We ran r2SCAN+rVV10 on CH3O3PSn [P21/c] and found that its formation energy is -1.22 eV per atom. When orthorhombic Ca1 In4 Rh1 [Pmma] is calculated with DFT-r2SCAN, the reflectance (450 nm) is 62 %, the reflectance (550 nm) is 66 %, the reflectance (633 nm) is 65 % and the reflectance (650 nm) is 65 %. We ran r2SCAN+rVV10 on monoclinic Ba2 In2 Sb4 Sr1 [C2/m] and found that its formation energy is -0.92 eV per atom. When monoclinic As2 O1 Sr4 [P21/m] is calculated with r2SCAN+rVV10 shifted to the HSE06 gap, the refractive index at long wavelengths is 2.72, the electronic permittivity is 7.38, the refractive index at 589 nm is 3.16, the birefringence at long wavelengths is 0.234, the birefringence at 589 nm is 0.347 and the onset of direct absorption at 1 per μm is 1.33 eV. We ran r2SCAN+rVV10 on trigonal Br6 Dy1 Pb1 Tl1 [P-31c] and found that its electron density of states mass is 2.7 m_e, its effective density of conduction states at 300 K is 1.1e+20 per cm³, its distance to the next conduction band is 0.00 eV, its hole mass is 1.1 m_e, its hole density of states mass is 1.1 m_e and its effective density of valence states at 300 K is 2.7e+19 per cm³. When tetragonal La2 Rh3 Si4 Zn1 [P-4m2] is calculated with DFT-r2SCAN, the computed band gap is 0.00 eV. When tetragonal Ba1 Ga1 Sc1 [P4/nmm] is calculated with DFT-r2SCAN, the quadrupole coupling size (Sc) is 14.0 MHz, the highest NQR line (Sc) is 2.99 MHz, the field gradient Vzz (Ga) is 4.73 ×10²¹ V/m², the field gradient's asymmetry (Ga) is 0.00, the quadrupole coupling size (Ga) is 19.5 MHz and the highest NQR line (Ga) is 9.77 MHz. When monoclinic Nb1 Ta3 Ti1 [C2/m] is calculated with DFT-r2SCAN, the sizes of spin moments (with spin-orbit coupling, Ti) is 0.10 μB and the net spin moment (with spin-orbit coupling) is 0.12 μB per formula unit. We ran DFT-r2SCAN on Heusler Fe2CrGa [Fm-3m] and found that its mean Bader charge (Fe) is -0.14 e, its mean Bader charge (Cr) is 0.44 e and its mean Bader charge (Ga) is -0.17 e. When monoclinic Rh1 Sb1 Sr1 [P21/c] is calculated with r2SCAN+rVV10, the elastic constant (C46) is 0.1 GPa. We ran DFT-r2SCAN on trigonal Co1 Mo2 P4 Ti1 [P-3m1] and found that its electrons per atom (filled shells, Ti 3d) is 3.1, its band centre from the Fermi level (filled shells, Ti 3d) is -2.26 eV, its electrons per atom (filled shells, Mo 4d) is 5.4, its band centre from the Fermi level (filled shells, Mo 4d) is -3.35 eV, its electrons per atom (filled shells, Co 3d) is 8.0 and its band centre from the Fermi level (filled shells, Co 3d) is -2.38 eV. We ran r2SCAN+U+rVV10 on monoclinic Br6 Cl2 Ga2 Mn1 [C2/m] and found that its distance to the next valence band of its spin is 0.14 eV. When monoclinic Cl4 Na1 Yb1 [P2/c] is calculated with r2SCAN+rVV10 shifted to the HSE06 gap, the refractive index at long wavelengths is 1.69, the electronic permittivity is 2.85, the refractive index at 589 nm is 1.73, the birefringence at long wavelengths is 0.045, the birefringence at 589 nm is 0.060 and the Abbe number is 17. We ran DFT-r2SCAN on hexagonal B3 H18 Li1 Mg1 N2 [P63/m] and found that its field gradient Vzz (Li) is 0.00 ×10²¹ V/m², its field gradient Vzz (Mg) is -3.19 ×10²¹ V/m², its field gradient's asymmetry (Mg) is 0.00, its quadrupole coupling size (Mg) is 15.4 MHz, its highest NQR line (Mg) is 4.61 MHz and its field gradient Vzz (B) is 0.183 ×10²¹ V/m². When LaCuAsO [P4/nmm] is calculated with DFT-r2SCAN (remark: metallic, and in good metals electrons carry most of the heat), the bulk over shear modulus is 2.01, the longitudinal sound speed is 4.54 km/s, the transverse sound speed is 2.48 km/s, the mean sound speed is 2.77 km/s, the Debye temperature is 315 K and the minimum lattice thermal conductivity is 0.77 W/(m K). When monoclinic C6H8N4S [C2/c] is calculated with r2SCAN+rVV10, the mean electron effective mass is 3.90 electron masses.